Compound	Space group	Case	Method	Remark	Result
potassium astatide (KAt)	#225	(110)-oriented surface, 12.7 Å slab	HSE06	-	mean nearest-neighbour distance 3.593 Å; film thickness measured between the outermost atomic centers 10.39 Å; shortest interatomic distance 3.540 Å
In3GaTe4	#166	(11-20)-oriented surface, 8.6 Å slab	r2SCAN	-	mean nearest-neighbour distance 2.857 Å; film thickness measured between the outermost atomic centers 7.103 Å; shortest interatomic distance 2.669 Å
HgZn2Te3	#44	(010)-oriented surface, 6.6 Å slab	HSE06	-	mean nearest-neighbour distance 2.649 Å; film thickness measured between the outermost atomic centers 4.958 Å; shortest interatomic distance 2.611 Å
Co3Zn	#166	(10-10)-oriented surface, 4.3 Å slab	PBEsol	-	mean nearest-neighbour distance 2.363 Å; film thickness measured between the outermost atomic centers 3.843 Å; shortest interatomic distance 2.279 Å
RhAsP	#14	(010)-oriented surface, 11.8 Å slab	r2SCAN	-	mean nearest-neighbour distance 2.298 Å; film thickness measured between the outermost atomic centers 10.42 Å; shortest interatomic distance 2.196 Å
AgCuO2	#14	(001)-oriented surface, 9.6 Å slab	PBEsol	-	mean nearest-neighbour distance 1.900 Å; film thickness measured between the outermost atomic centers 8.456 Å; shortest interatomic distance 1.803 Å
Mg2Au3Cu	Cmmm	(010) surface, 13.4 Å film	r2SCAN	-	mean nearest-neighbour distance 2.714 Å; film thickness measured between the outermost atomic centers 11.49 Å; shortest interatomic distance 2.658 Å
In8Se	#139	(110)-oriented surface, 16.0 Å slab	r2SCAN	-	mean nearest-neighbour distance 3.113 Å; film thickness measured between the outermost atomic centers 13.35 Å; shortest interatomic distance 2.970 Å
ZrAuCu	I4mm	(100) surface, 6.8 Å film	r2SCAN	-	mean nearest-neighbour distance 2.689 Å; film thickness measured between the outermost atomic centers 5.127 Å; shortest interatomic distance 2.652 Å
Si2CGe	#12	(010)-oriented surface, 7.0 Å slab	PBEsol	-	mean nearest-neighbour distance 1.928 Å; film thickness measured between the outermost atomic centers 6.279 Å; shortest interatomic distance 1.249 Å
ZnSiSb2	#122	(110)-oriented surface, 10.7 Å slab	r2SCAN	-	mean nearest-neighbour distance 2.576 Å; film thickness measured between the outermost atomic centers 9.512 Å; shortest interatomic distance 2.485 Å
NiAl2	#12	(100)-oriented surface, 19.2 Å slab	r2SCAN	-	mean nearest-neighbour distance 2.481 Å; film thickness measured between the outermost atomic centers 17.60 Å; shortest interatomic distance 2.422 Å
HgAs2	#164	(10-11)-oriented surface, 8.4 Å slab	PBEsol	-	mean nearest-neighbour distance 2.624 Å; film thickness measured between the outermost atomic centers 7.731 Å; shortest interatomic distance 2.476 Å
CoCu2Al4	#12	(001)-oriented surface, 8.0 Å slab	r2SCAN	-	mean nearest-neighbour distance 2.472 Å; film thickness measured between the outermost atomic centers 6.558 Å; shortest interatomic distance 2.427 Å
AgSn4Sb5	#139	(110)-oriented surface, 12.0 Å slab	r2SCAN	-	mean nearest-neighbour distance 2.898 Å; film thickness measured between the outermost atomic centers 10.09 Å; shortest interatomic distance 2.730 Å
Pd8AgGa2	#12	(110)-oriented surface, 3.8 Å slab	r2SCAN	-	mean nearest-neighbour distance 2.488 Å; film thickness measured between the outermost atomic centers 2.677 Å; shortest interatomic distance 2.423 Å
Mn2HfWO8	#65	(010)-oriented surface, 10.5 Å slab	HSE06	not the ground state	mean nearest-neighbour distance 1.914 Å; film thickness measured between the outermost atomic centers 9.567 Å; shortest interatomic distance 1.805 Å
Y3Te2Se	#139	(100)-oriented surface, 8.4 Å slab	r2SCAN	-	mean nearest-neighbour distance 2.913 Å; film thickness measured between the outermost atomic centers 6.944 Å; shortest interatomic distance 2.778 Å
ThAsS	#129	(100)-oriented surface, 9.9 Å slab	r2SCAN	-	mean nearest-neighbour distance 2.834 Å; film thickness measured between the outermost atomic centers 8.620 Å; shortest interatomic distance 2.748 Å
Cs2SnCl4Br2	#139	(100)-oriented surface, 15.0 Å slab	HSE06	-	mean nearest-neighbour distance 2.764 Å; film thickness measured between the outermost atomic centers 14.89 Å; shortest interatomic distance 2.428 Å
η-AuSn4	#68	(001)-oriented surface, 13.0 Å slab	r2SCAN	-	mean nearest-neighbour distance 2.785 Å; film thickness measured between the outermost atomic centers 11.64 Å; shortest interatomic distance 2.715 Å
TaFe2Pt	#119	(100)-oriented surface, 3.7 Å slab	PBEsol	-	mean nearest-neighbour distance 2.466 Å; film thickness measured between the outermost atomic centers 1.884 Å; shortest interatomic distance 2.424 Å
Fe2PdAl2B2	#65	(100)-oriented surface, 4.3 Å slab	r2SCAN	-	mean nearest-neighbour distance 2.117 Å; film thickness measured between the outermost atomic centers 2.980 Å; shortest interatomic distance 1.749 Å
NbAu4	#139	(101)-oriented surface, 8.6 Å slab	r2SCAN	-	mean nearest-neighbour distance 2.791 Å; film thickness measured between the outermost atomic centers 8.254 Å; shortest interatomic distance 2.755 Å
Si2Se	Cmcm	sheet, 3 layers	r2SCAN+rVV10	-	mean nearest-neighbour distance 2.315 Å; thickness d from the bottommost to the topmost atom 26.41 Å; average interlayer spacing 9.709 Å
Co3Ni2	#166	(10-11)-oriented surface, 8.5 Å slab	PBEsol	-	mean nearest-neighbour distance 2.387 Å; film thickness measured between the outermost atomic centers 7.807 Å; shortest interatomic distance 2.352 Å
Cd3SSe2	#186	(10-10)-oriented surface, 3.7 Å slab	HSE06	-	mean nearest-neighbour distance 2.521 Å; film thickness measured between the outermost atomic centers 2.161 Å; shortest interatomic distance 2.457 Å
WTi2SiC4	#156	(11-20)-oriented surface, 8.1 Å slab	r2SCAN	-	mean nearest-neighbour distance 1.927 Å; film thickness measured between the outermost atomic centers 6.731 Å; shortest interatomic distance 1.774 Å
KBiSeTe	#160	(11-20)-oriented surface, 8.7 Å slab	HSE06	-	mean nearest-neighbour distance 2.887 Å; film thickness measured between the outermost atomic centers 7.147 Å; shortest interatomic distance 2.667 Å
WSb2S	#12	(010)-oriented surface, 4.8 Å slab	r2SCAN	-	mean nearest-neighbour distance 2.553 Å; film thickness measured between the outermost atomic centers 3.662 Å; shortest interatomic distance 2.296 Å
Ba6Pd2Zn	P-31m	(11-20) surface, 3.9 Å film	r2SCAN	-	mean nearest-neighbour distance 3.042 Å; film thickness measured between the outermost atomic centers 2.282 Å; shortest interatomic distance 2.947 Å
Sr2GaSbP	#11	(100)-oriented surface, 20.9 Å slab	r2SCAN	doubtful: the cells may differ in a second way, such as a distortion that only some of them made, so their differences needn't come from the stated change	mean nearest-neighbour distance 2.666 Å; film thickness measured between the outermost atomic centers 19.06 Å; shortest interatomic distance 2.260 Å